Simulation summary

GGA-PBEsol gives monoclinic Zn3MgSi4N8 in C2, monoclinic (remark: doubtful: it relaxed to a cell whose proportions differ from the given one's by over 8%) a hole mass (harmonic mean over directions) of 1.467 m_e and an energy of mixing from ZnSiN2 and MgSiN2 in the I-42d structure of -1.312 meV/atom.

DFT-LDA predicts that a sheet of BiSb3SeTe5 in Cm (2 layers) has a hole mass (harmonic mean over directions) of 0.366 m_e.

GGA-PBEsol predicts that orthorhombic CaKClBr2 in Cmcm, orthorhombic has a hole mass (harmonic mean over directions) of 1.252 m_e, a shear modulus (Hill average) of 11.00 GPa, a Young's modulus (Hill average) of 28.24 GPa, a Poisson's ratio (Hill average) of 0.283 and a longitudinal speed of sound in a polycrystal of 3.445 km/s.

rVV10 gives an isolated sheet of trigonal GaInSSe in P3m1, trigonal (1 monolayer) a hole mass (harmonic mean over directions) of 0.290 m_e.

r²SCAN predicts that tetragonal AlCs2H4F in P4/mmm, tetragonal has a hole mass (harmonic mean over directions) of 1.017 m_e, a shear modulus (Hill average) of 14.44 GPa, a Young's modulus (Hill average) of 35.54 GPa, an elastic constant C11 of 41.98 GPa, an elastic constant C12 of 0.89 GPa and an elastic constant C13 of 14.34 GPa.

r2SCAN+D3(BJ) predicts that triclinic Bi4Sb2S2Te7 in P1, triclinic has a hole mass (harmonic mean over directions) of 0.164 m_e.

DFT-LDA gives RbTlIn2I4 in P2/m (remark: doubtful) a hole mass (harmonic mean over directions) of 0.291 m_e.

r²SCAN predicts that Lu2ZrO5 in Cmcm has a hole mass (harmonic mean over directions) of 1.685 m_e.

mBJ gives tetragonal Al4In4PNAs6 in I-42m, tetragonal a hole mass (harmonic mean over directions) of 0.268 m_e.

HISS gives triclinic CoCr3Te4Br4 in P1, triclinic a hole mass (harmonic mean over directions) of 0.528 m_e and a largest spin moment on one atom of 3.482 μB.

r²SCAN predicts that monoclinic Ga4NAsPSb in C2, monoclinic has a hole mass (harmonic mean over directions) of 0.224 m_e and an energy of mixing from Ga4NAs2Sb and Ga4NP2Sb in the I-42m structure of 0.372 meV/atom.

optPBE-vdW gives monoclinic AlAsO4 in P21, monoclinic (remark: doubtful) a hole mass (harmonic mean over directions) of 3.544 m_e.

GGA-PBEsol gives rhombohedral GaAl5AsP5 in R3, rhombohedral a hole mass (harmonic mean over directions) of 0.396 m_e, a median energy of the optical transitions of 4.530 eV and an energy of mixing from Ga6AsP5 and Al6AsP5 in the R3 structure of 3.741 meV/atom.

r²SCAN gives rhombohedral ScYLa2O6 in R3, rhombohedral a hole mass (harmonic mean over directions) of 1.549 m_e, a shear modulus (Hill average) of 48.65 GPa, a Young's modulus (Hill average) of 129.9 GPa, an energy of mixing from LaYO3 and LaScO3 in the R-3 structure of 6.525 meV/atom, a Poisson's ratio (Hill average) of 0.335 and a longitudinal speed of sound in a polycrystal of 5.944 km/s.

GGA-PBEsol predicts that Y3GaSe4S2 in P1 (remark: doubtful) has a hole mass (harmonic mean over directions) of 0.528 m_e.

GAM predicts that orthorhombic Al2Ga2PSb2As in Pmm2, orthorhombic (remark: doubtful: the gap is so narrow that the bands may be inverted) has a hole mass (harmonic mean over directions) of 0.110 m_e.